Relaxed structures from a DFT study of the ligand transfer O* + BF3 → O-BF2* + F*, which hands F to a top Sn atom (originally bonded to 5 O) on bare rutile SnO2(110)

They can include metastable forms and reference structures, such as a clean host or a free molecule. Learned potentials proposed many of the starting structures, and made any amorphous part.

A slab (BF3O96Sn48), relaxed in r2SCAN+rVV10 with the first 72 atoms held:
148
Lattice="11.7086 0 0 4.0184 10.9974 0 0 0 27.5" pbc="T T F"
O 7.163 0.916 6
O 9.784 2.749 6
O 12.405 4.582 6
O 3.318 6.415 6
O 5.939 8.248 6
O 8.56 10.081 6
Sn 5.852 0 7.164
Sn 8.473 1.833 7.164
Sn 11.095 3.666 7.164
Sn 13.716 5.498 7.164
Sn 4.628 7.331 7.164
Sn 7.25 9.164 7.164
O 9.682 0.104 7.285
O 4.644 1.728 7.286
O 12.303 1.937 7.285
O 7.265 3.561 7.286
O 3.216 3.77 7.285
O 9.886 5.394 7.286
O 5.837 5.603 7.285
O 12.507 7.226 7.286
O 8.458 7.436 7.285
O 3.42 9.059 7.286
O 11.079 9.269 7.285
O 6.041 10.892 7.286
Sn 11.706 0 7.57
Sn 2.619 1.833 7.57
Sn 5.24 3.666 7.57
Sn 7.861 5.498 7.57
Sn 10.482 7.331 7.57
Sn 13.104 9.164 7.57
O 7.163 0.916 8.616
O 9.784 2.749 8.616
O 12.405 4.582 8.616
O 3.318 6.415 8.616
O 5.939 8.248 8.616
O 8.56 10.08 8.616
O 11.706 0 9.556
O 2.619 1.833 9.556
O 5.24 3.666 9.556
O 7.861 5.499 9.556
O 10.482 7.332 9.556
O 13.103 9.165 9.556
Sn 7.163 0.916 10.634
Sn 9.784 2.749 10.634
Sn 12.405 4.582 10.634
Sn 3.317 6.415 10.634
Sn 5.939 8.248 10.634
Sn 8.56 10.081 10.634
O 9.226 0.756 10.745
O 5.099 1.077 10.744
O 11.847 2.589 10.745
O 7.72 2.91 10.744
O 2.76 4.421 10.745
O 10.341 4.743 10.744
O 5.381 6.254 10.745
O 12.962 6.576 10.744
O 8.002 8.087 10.745
O 3.875 8.409 10.744
O 10.623 9.92 10.745
O 6.496 10.242 10.744
Sn 1.308 0.916 10.898
Sn 3.929 2.749 10.898
Sn 6.551 4.582 10.898
Sn 9.172 6.415 10.898
Sn 11.793 8.248 10.898
Sn 14.414 10.081 10.898
O 11.706 0 12.166
O 2.619 1.833 12.166
O 5.24 3.666 12.166
O 7.861 5.498 12.166
O 10.482 7.331 12.166
O 13.104 9.164 12.166
O 7.157 0.918 12.718
O 9.785 2.781 12.723
O 12.392 4.601 12.736
O 3.287 6.425 12.722
O 5.939 8.254 12.718
O 8.557 10.085 12.721
Sn 5.847 0.008 13.99
Sn 8.474 1.839 13.974
Sn 11.101 3.679 14.03
Sn 13.701 5.497 14.03
Sn 4.622 7.333 13.974
Sn 7.244 9.172 13.99
O 9.643 0.167 14.099
O 12.264 1.997 14.13
O 7.296 3.506 14.149
O 3.173 3.827 14.13
O 5.791 5.661 14.099
O 8.42 7.5 14.14
O 3.461 9.011 14.149
O 11.032 9.327 14.14
O 4.68 1.676 14.152
O 9.918 5.356 14.187
Sn 7.846 5.503 14.227
O 12.531 7.184 14.187
Sn 13.105 9.18 14.227
O 6.077 10.841 14.152
Sn 11.702 0.011 14.25
Sn 2.612 1.842 14.253
Sn 5.231 3.674 14.25
Sn 10.474 7.344 14.251
O 7.171 0.899 15.332
O 9.782 2.711 15.317
O 3.354 6.404 15.316
O 5.952 8.235 15.332
O 8.564 10.075 15.334
O 12.415 4.567 15.386
O 7.768 5.548 16.233
O 13.09 9.27 16.233
O 11.688 0.038 16.269
O 2.611 1.843 16.272
O 5.211 3.695 16.269
O 10.424 7.416 16.312
Sn 7.161 0.91 17.318
Sn 9.77 2.753 17.3
Sn 3.319 6.43 17.3
Sn 5.945 8.247 17.318
Sn 8.543 10.106 17.315
Sn 12.37 4.632 17.44
O 10.295 4.707 17.362
O 13.012 6.607 17.361
O 9.174 0.821 17.637
O 5.141 1.031 17.582
O 11.771 2.667 17.628
O 7.739 2.861 17.557
O 2.713 4.52 17.628
O 5.338 6.326 17.636
Sn 9.115 6.374 17.612
Sn 11.851 8.287 17.611
O 3.914 8.374 17.558
O 6.524 10.186 17.582
Sn 1.29 0.95 17.722
Sn 3.904 2.778 17.722
Sn 6.522 4.576 17.722
O 7.994 8.153 17.662
O 10.565 9.951 17.662
Sn 14.43 10.106 17.723
O 2.626 1.823 18.883
O 5.238 3.647 18.893
O 7.862 5.501 18.851
O 10.632 7.118 18.862
O 13.101 9.164 18.851
O 4.034 10.993 18.893
F 12.053 5.09 19.393
B 11.125 6.412 20.023
F 10.184 5.743 20.693
F 12.071 7.066 20.699

A slab (BF3O96Sn48), relaxed in r2SCAN+rVV10 with the first 72 atoms held:
148
Lattice="11.7086 0 0 4.0184 10.9974 0 0 0 27.5" pbc="T T F"
O 7.163 0.916 6
O 9.784 2.749 6
O 12.405 4.582 6
O 3.318 6.415 6
O 5.939 8.248 6
O 8.56 10.081 6
Sn 5.852 0 7.164
Sn 8.473 1.833 7.164
Sn 11.095 3.666 7.164
Sn 13.716 5.498 7.164
Sn 4.628 7.331 7.164
Sn 7.25 9.164 7.164
O 9.682 0.104 7.285
O 4.644 1.728 7.286
O 12.303 1.937 7.285
O 7.265 3.561 7.286
O 3.216 3.77 7.285
O 9.886 5.394 7.286
O 5.837 5.603 7.285
O 12.507 7.226 7.286
O 8.458 7.436 7.285
O 3.42 9.059 7.286
O 11.079 9.269 7.285
O 6.041 10.892 7.286
Sn 11.706 0 7.57
Sn 2.619 1.833 7.57
Sn 5.24 3.666 7.57
Sn 7.861 5.498 7.57
Sn 10.482 7.331 7.57
Sn 13.104 9.164 7.57
O 7.163 0.916 8.616
O 9.784 2.749 8.616
O 12.405 4.582 8.616
O 3.318 6.415 8.616
O 5.939 8.248 8.616
O 8.56 10.08 8.616
O 11.706 0 9.556
O 2.619 1.833 9.556
O 5.24 3.666 9.556
O 7.861 5.499 9.556
O 10.482 7.332 9.556
O 13.103 9.165 9.556
Sn 7.163 0.916 10.634
Sn 9.784 2.749 10.634
Sn 12.405 4.582 10.634
Sn 3.317 6.415 10.634
Sn 5.939 8.248 10.634
Sn 8.56 10.081 10.634
O 9.226 0.756 10.745
O 5.099 1.077 10.744
O 11.847 2.589 10.745
O 7.72 2.91 10.744
O 2.76 4.421 10.745
O 10.341 4.743 10.744
O 5.381 6.254 10.745
O 12.962 6.576 10.744
O 8.002 8.087 10.745
O 3.875 8.409 10.744
O 10.623 9.92 10.745
O 6.496 10.242 10.744
Sn 1.308 0.916 10.898
Sn 3.929 2.749 10.898
Sn 6.551 4.582 10.898
Sn 9.172 6.415 10.898
Sn 11.793 8.248 10.898
Sn 14.414 10.081 10.898
O 11.706 0 12.166
O 2.619 1.833 12.166
O 5.24 3.666 12.166
O 7.861 5.498 12.166
O 10.482 7.331 12.166
O 13.104 9.164 12.166
O 7.182 0.901 12.715
O 9.82 2.746 12.73
O 12.412 4.558 12.749
O 3.295 6.405 12.726
O 5.936 8.253 12.716
O 8.554 10.083 12.72
Sn 8.486 1.838 13.978
Sn 4.624 7.32 13.968
Sn 7.251 9.158 13.989
Sn 9.874 10.996 13.983
O 4.694 1.67 14.102
O 7.308 3.504 14.117
Sn 11.109 3.674 14.067
O 9.921 5.341 14.145
Sn 13.701 5.483 14.051
O 5.799 5.656 14.139
O 12.539 7.169 14.126
O 8.416 7.491 14.141
O 3.462 9.009 14.147
O 11.035 9.323 14.135
O 9.655 0.151 14.177
Sn 2.635 1.836 14.217
O 12.271 1.971 14.199
O 3.191 3.824 14.153
Sn 13.097 9.15 14.218
O 6.075 10.832 14.153
Sn 4.02 10.987 14.236
Sn 5.252 3.661 14.254
Sn 7.863 5.493 14.251
Sn 10.481 7.324 14.258
O 7.151 0.926 15.317
O 9.75 2.745 15.333
O 3.33 6.454 15.325
O 5.931 8.251 15.323
O 8.55 10.091 15.335
O 12.407 4.592 15.42
O 2.724 1.79 16.217
O 13.083 9.117 16.225
O 5.303 3.618 16.272
O 7.839 5.505 16.268
O 10.467 7.345 16.273
O 4.059 10.911 16.315
Sn 7.157 0.908 17.299
Sn 9.793 2.729 17.332
Sn 3.32 6.419 17.31
Sn 5.958 8.224 17.303
Sn 8.559 10.081 17.321
O 11.811 2.556 17.391
O 9.201 0.76 17.463
Sn 1.378 0.963 17.536
O 2.792 4.478 17.455
Sn 12.42 4.566 17.521
O 10.342 4.652 17.519
O 5.133 1.013 17.634
O 5.338 6.312 17.597
O 13.039 6.564 17.552
O 7.97 8.152 17.604
O 3.936 8.393 17.649
O 10.593 9.967 17.586
Sn 14.355 10.027 17.565
O 6.499 10.184 17.633
Sn 3.948 2.779 17.73
O 7.773 2.813 17.665
Sn 6.566 4.569 17.726
Sn 9.188 6.38 17.715
Sn 11.789 8.217 17.733
O 2.58 1.826 18.829
O 11.615 0.145 18.939
O 5.256 3.669 18.903
O 7.845 5.522 18.886
O 10.473 7.325 18.889
O 13.111 9.224 18.856
F 12.432 4.439 19.434
F 10.3 1.933 19.723
B 11.165 0.915 19.964
F 11.508 0.731 21.206

A slab (BF3O96Sn48), relaxed in r2SCAN+rVV10 with the first 72 atoms held:
148
Lattice="11.7086 0 0 4.0184 10.9974 0 0 0 27.5" pbc="T T F"
O 7.163 0.916 6
O 9.784 2.749 6
O 12.405 4.582 6
O 3.318 6.415 6
O 5.939 8.248 6
O 8.56 10.081 6
Sn 5.852 0 7.164
Sn 8.473 1.833 7.164
Sn 11.095 3.666 7.164
Sn 13.716 5.498 7.164
Sn 4.628 7.331 7.164
Sn 7.25 9.164 7.164
O 9.682 0.104 7.285
O 4.644 1.728 7.286
O 12.303 1.937 7.285
O 7.265 3.561 7.286
O 3.216 3.77 7.285
O 9.886 5.394 7.286
O 5.837 5.603 7.285
O 12.507 7.226 7.286
O 8.458 7.436 7.285
O 3.42 9.059 7.286
O 11.079 9.269 7.285
O 6.041 10.892 7.286
Sn 11.706 0 7.57
Sn 2.619 1.833 7.57
Sn 5.24 3.666 7.57
Sn 7.861 5.498 7.57
Sn 10.482 7.331 7.57
Sn 13.104 9.164 7.57
O 7.163 0.916 8.616
O 9.784 2.749 8.616
O 12.405 4.582 8.616
O 3.318 6.415 8.616
O 5.939 8.248 8.616
O 8.56 10.08 8.616
O 11.706 0 9.556
O 2.619 1.833 9.556
O 5.24 3.666 9.556
O 7.861 5.499 9.556
O 10.482 7.332 9.556
O 13.103 9.165 9.556
Sn 7.163 0.916 10.634
Sn 9.784 2.749 10.634
Sn 12.405 4.582 10.634
Sn 3.317 6.415 10.634
Sn 5.939 8.248 10.634
Sn 8.56 10.081 10.634
O 9.226 0.756 10.745
O 5.099 1.077 10.744
O 11.847 2.589 10.745
O 7.72 2.91 10.744
O 2.76 4.421 10.745
O 10.341 4.743 10.744
O 5.381 6.254 10.745
O 12.962 6.576 10.744
O 8.002 8.087 10.745
O 3.875 8.409 10.744
O 10.623 9.92 10.745
O 6.496 10.242 10.744
Sn 1.308 0.916 10.898
Sn 3.929 2.749 10.898
Sn 6.551 4.582 10.898
Sn 9.172 6.415 10.898
Sn 11.793 8.248 10.898
Sn 14.414 10.081 10.898
O 11.706 0 12.166
O 2.619 1.833 12.166
O 5.24 3.666 12.166
O 7.861 5.498 12.166
O 10.482 7.331 12.166
O 13.104 9.164 12.166
O 7.17 0.906 12.716
O 9.813 2.755 12.724
O 12.412 4.571 12.748
O 3.288 6.411 12.726
O 5.932 8.259 12.714
O 8.552 10.091 12.721
Sn 5.854 0.001 13.992
Sn 8.48 1.839 13.964
Sn 4.62 7.325 13.964
Sn 7.249 9.163 13.985
O 4.692 1.673 14.122
O 7.306 3.506 14.127
Sn 11.111 3.68 14.052
O 3.187 3.825 14.143
Sn 13.699 5.486 14.058
O 5.797 5.66 14.126
O 12.538 7.173 14.144
O 8.414 7.495 14.13
O 11.033 9.326 14.123
O 9.652 0.158 14.158
Sn 2.629 1.839 14.224
O 12.266 1.977 14.185
O 9.919 5.342 14.15
Sn 7.859 5.5 14.248
O 3.459 9.014 14.161
Sn 13.095 9.159 14.221
O 6.07 10.834 14.163
Sn 15.724 10.996 14.246
Sn 5.247 3.668 14.251
Sn 10.478 7.33 14.255
O 7.174 0.913 15.326
O 9.763 2.727 15.313
O 3.338 6.444 15.322
O 5.932 8.25 15.316
O 8.55 10.088 15.336
O 12.408 4.572 15.424
O 2.683 1.814 16.227
O 13.061 9.175 16.229
O 5.281 3.648 16.266
O 7.826 5.524 16.262
O 10.45 7.367 16.267
O 4.025 10.962 16.329
Sn 7.167 0.905 17.312
Sn 9.772 2.76 17.29
Sn 3.316 6.419 17.307
Sn 5.952 8.231 17.293
Sn 8.553 10.093 17.322
O 11.772 2.562 17.508
O 2.781 4.484 17.479
Sn 12.409 4.581 17.53
O 10.332 4.675 17.476
O 13.03 6.576 17.498
O 9.216 0.798 17.608
Sn 1.361 0.979 17.583
O 5.137 1.026 17.606
O 7.757 2.832 17.609
O 5.335 6.321 17.605
O 7.962 8.16 17.609
O 3.926 8.387 17.614
O 10.584 9.974 17.605
Sn 14.351 10.031 17.597
O 6.497 10.193 17.624
Sn 3.949 2.786 17.723
Sn 6.556 4.584 17.719
Sn 9.176 6.395 17.71
Sn 11.78 8.22 17.724
O 2.613 1.823 18.837
O 5.263 3.666 18.897
O 7.851 5.512 18.881
O 10.468 7.323 18.883
O 13.099 9.196 18.855
O 4.023 10.986 18.932
F 12.403 4.547 19.444
B 4.167 10.79 20.277
F 15.246 9.796 20.866
F 0.932 0.572 20.982

A slab (BF3O96Sn48), relaxed in r2SCAN+rVV10 with the first 72 atoms held:
148
Lattice="11.7086 0 0 4.0184 10.9974 0 0 0 27.5" pbc="T T F"
O 7.163 0.916 6
O 9.784 2.749 6
O 12.405 4.582 6
O 3.318 6.415 6
O 5.939 8.248 6
O 8.56 10.081 6
Sn 5.852 0 7.164
Sn 8.473 1.833 7.164
Sn 11.095 3.666 7.164
Sn 13.716 5.498 7.164
Sn 4.628 7.331 7.164
Sn 7.25 9.164 7.164
O 9.682 0.104 7.285
O 4.644 1.728 7.286
O 12.303 1.937 7.285
O 7.265 3.561 7.286
O 3.216 3.77 7.285
O 9.886 5.394 7.286
O 5.837 5.603 7.285
O 12.507 7.226 7.286
O 8.458 7.436 7.285
O 3.42 9.059 7.286
O 11.079 9.269 7.285
O 6.041 10.892 7.286
Sn 11.706 0 7.57
Sn 2.619 1.833 7.57
Sn 5.24 3.666 7.57
Sn 7.861 5.498 7.57
Sn 10.482 7.331 7.57
Sn 13.104 9.164 7.57
O 7.163 0.916 8.616
O 9.784 2.749 8.616
O 12.405 4.582 8.616
O 3.318 6.415 8.616
O 5.939 8.248 8.616
O 8.56 10.08 8.616
O 11.706 0 9.556
O 2.619 1.833 9.556
O 5.24 3.666 9.556
O 7.861 5.499 9.556
O 10.482 7.332 9.556
O 13.103 9.165 9.556
Sn 7.163 0.916 10.634
Sn 9.784 2.749 10.634
Sn 12.405 4.582 10.634
Sn 3.317 6.415 10.634
Sn 5.939 8.248 10.634
Sn 8.56 10.081 10.634
O 9.226 0.756 10.745
O 5.099 1.077 10.744
O 11.847 2.589 10.745
O 7.72 2.91 10.744
O 2.76 4.421 10.745
O 10.341 4.743 10.744
O 5.381 6.254 10.745
O 12.962 6.576 10.744
O 8.002 8.087 10.745
O 3.875 8.409 10.744
O 10.623 9.92 10.745
O 6.496 10.242 10.744
Sn 1.308 0.916 10.898
Sn 3.929 2.749 10.898
Sn 6.551 4.582 10.898
Sn 9.172 6.415 10.898
Sn 11.793 8.248 10.898
Sn 14.414 10.081 10.898
O 11.706 0 12.166
O 2.619 1.833 12.166
O 5.24 3.666 12.166
O 7.861 5.498 12.166
O 10.482 7.331 12.166
O 13.104 9.164 12.166
O 7.143 0.93 12.716
O 9.813 2.761 12.725
O 12.41 4.575 12.748
O 3.296 6.391 12.725
O 5.933 8.271 12.716
O 8.547 10.099 12.726
Sn 5.849 0 14
Sn 8.479 1.84 13.962
Sn 4.62 7.328 13.962
Sn 7.25 9.167 14
O 9.635 0.159 14.105
O 7.31 3.512 14.125
Sn 11.108 3.682 14.054
Sn 13.695 5.492 14.054
O 5.802 5.665 14.105
O 8.415 7.497 14.125
O 3.451 9.001 14.125
O 11.036 9.33 14.125
O 4.673 1.677 14.179
Sn 2.615 1.839 14.24
O 12.272 1.986 14.176
Sn 5.251 3.678 14.216
O 3.181 3.816 14.176
O 9.919 5.347 14.159
O 12.54 7.179 14.159
O 6.079 10.847 14.179
Sn 15.709 10.991 14.216
Sn 7.861 5.506 14.254
Sn 10.478 7.337 14.256
Sn 13.097 9.168 14.254
O 7.177 0.914 15.32
O 9.766 2.724 15.319
O 3.347 6.423 15.319
O 5.936 8.234 15.32
O 8.568 10.069 15.348
O 12.405 4.582 15.421
O 5.305 3.706 16.222
O 15.664 10.95 16.221
O 2.616 1.837 16.314
O 7.826 5.543 16.273
O 10.444 7.386 16.271
O 13.075 9.213 16.273
Sn 7.168 0.918 17.303
Sn 9.784 2.744 17.303
Sn 3.322 6.413 17.303
Sn 5.935 8.244 17.303
Sn 8.554 10.088 17.347
Sn 1.223 0.881 17.544
O 5.118 1.059 17.496
O 11.806 2.585 17.485
Sn 3.992 2.816 17.545
O 2.778 4.458 17.485
Sn 12.393 4.599 17.519
O 10.322 4.668 17.495
O 13.039 6.567 17.495
O 6.507 10.218 17.497
O 9.19 0.811 17.625
O 7.75 2.852 17.588
O 5.341 6.308 17.625
O 3.919 8.36 17.588
Sn 6.572 4.595 17.738
Sn 9.176 6.407 17.719
O 7.941 8.166 17.663
Sn 11.798 8.241 17.72
O 10.571 10.004 17.663
Sn 14.395 10.065 17.737
O 4.071 10.981 18.85
O 2.691 1.729 18.915
O 5.236 3.608 18.85
O 7.864 5.508 18.903
O 10.492 7.317 18.874
O 13.094 9.165 18.903
F 12.462 4.5 19.434
F 7.955 10.948 19.807
B 3.161 1.051 19.992
F 2.917 1.382 21.227

A slab (BF3O96Sn48), relaxed in r2SCAN+rVV10 with the first 72 atoms held:
148
Lattice="11.7086 0 0 4.0184 10.9974 0 0 0 27.5" pbc="T T F"
O 7.163 0.916 6
O 9.784 2.749 6
O 12.405 4.582 6
O 3.318 6.415 6
O 5.939 8.248 6
O 8.56 10.081 6
Sn 5.852 0 7.164
Sn 8.473 1.833 7.164
Sn 11.095 3.666 7.164
Sn 13.716 5.498 7.164
Sn 4.628 7.331 7.164
Sn 7.25 9.164 7.164
O 9.682 0.104 7.285
O 4.644 1.728 7.286
O 12.303 1.937 7.285
O 7.265 3.561 7.286
O 3.216 3.77 7.285
O 9.886 5.394 7.286
O 5.837 5.603 7.285
O 12.507 7.226 7.286
O 8.458 7.436 7.285
O 3.42 9.059 7.286
O 11.079 9.269 7.285
O 6.041 10.892 7.286
Sn 11.706 0 7.57
Sn 2.619 1.833 7.57
Sn 5.24 3.666 7.57
Sn 7.861 5.498 7.57
Sn 10.482 7.331 7.57
Sn 13.104 9.164 7.57
O 7.163 0.916 8.616
O 9.784 2.749 8.616
O 12.405 4.582 8.616
O 3.318 6.415 8.616
O 5.939 8.248 8.616
O 8.56 10.08 8.616
O 11.706 0 9.556
O 2.619 1.833 9.556
O 5.24 3.666 9.556
O 7.861 5.499 9.556
O 10.482 7.332 9.556
O 13.103 9.165 9.556
Sn 7.163 0.916 10.634
Sn 9.784 2.749 10.634
Sn 12.405 4.582 10.634
Sn 3.317 6.415 10.634
Sn 5.939 8.248 10.634
Sn 8.56 10.081 10.634
O 9.226 0.756 10.745
O 5.099 1.077 10.744
O 11.847 2.589 10.745
O 7.72 2.91 10.744
O 2.76 4.421 10.745
O 10.341 4.743 10.744
O 5.381 6.254 10.745
O 12.962 6.576 10.744
O 8.002 8.087 10.745
O 3.875 8.409 10.744
O 10.623 9.92 10.745
O 6.496 10.242 10.744
Sn 1.308 0.916 10.898
Sn 3.929 2.749 10.898
Sn 6.551 4.582 10.898
Sn 9.172 6.415 10.898
Sn 11.793 8.248 10.898
Sn 14.414 10.081 10.898
O 11.706 0 12.166
O 2.619 1.833 12.166
O 5.24 3.666 12.166
O 7.861 5.498 12.166
O 10.482 7.331 12.166
O 13.104 9.164 12.166
O 7.182 0.901 12.715
O 9.82 2.746 12.73
O 12.412 4.559 12.749
O 3.295 6.406 12.726
O 5.935 8.254 12.716
O 8.554 10.083 12.72
Sn 8.486 1.838 13.978
Sn 4.624 7.32 13.968
Sn 7.251 9.158 13.989
Sn 9.874 10.996 13.983
O 4.694 1.67 14.103
O 7.308 3.504 14.118
Sn 11.109 3.674 14.066
O 9.921 5.341 14.145
Sn 13.7 5.484 14.051
O 5.799 5.656 14.139
O 12.538 7.169 14.127
O 8.416 7.491 14.141
O 3.462 9.009 14.148
O 11.035 9.323 14.134
O 9.655 0.151 14.177
Sn 2.635 1.836 14.218
O 12.271 1.971 14.199
O 3.191 3.824 14.153
Sn 13.097 9.151 14.218
O 6.075 10.832 14.154
Sn 4.02 10.988 14.236
Sn 5.252 3.661 14.254
Sn 7.863 5.493 14.251
Sn 10.481 7.324 14.258
O 7.152 0.926 15.318
O 9.75 2.744 15.333
O 3.331 6.453 15.324
O 5.931 8.25 15.323
O 8.55 10.091 15.336
O 12.407 4.592 15.42
O 2.722 1.79 16.218
O 13.08 9.12 16.225
O 5.303 3.618 16.272
O 7.838 5.505 16.268
O 10.466 7.345 16.273
O 4.058 10.914 16.315
Sn 7.157 0.908 17.3
Sn 9.793 2.73 17.332
Sn 3.32 6.418 17.309
Sn 5.958 8.223 17.303
Sn 8.559 10.082 17.321
O 11.811 2.558 17.394
O 9.201 0.76 17.469
Sn 1.376 0.963 17.538
O 2.792 4.477 17.454
Sn 12.419 4.568 17.52
O 10.341 4.652 17.519
O 13.039 6.566 17.545
O 5.132 1.013 17.634
O 5.338 6.312 17.597
O 7.97 8.153 17.604
O 3.936 8.392 17.645
O 10.592 9.968 17.587
Sn 14.355 10.026 17.563
O 6.498 10.185 17.633
Sn 3.948 2.779 17.73
O 7.774 2.814 17.665
Sn 6.566 4.57 17.725
Sn 9.187 6.381 17.715
Sn 11.789 8.218 17.732
O 2.58 1.826 18.83
O 11.615 0.14 18.939
O 5.256 3.669 18.903
O 7.844 5.523 18.886
O 10.473 7.325 18.889
O 13.113 9.22 18.855
F 12.435 4.459 19.434
F 10.31 1.932 19.73
B 11.148 0.891 19.97
F 11.445 0.664 21.217
